Computed values

1. full-Heusler TaFe2Al (space group Fm-3m): PET-MAD-S 1.6+D3(BJ) (machine-learned potential) mean lattice thermal conductivity at 300 K 39.66 W/(m K), mean lattice thermal conductivity at 300 K with a single isotope of each element 40.35 W/(m K)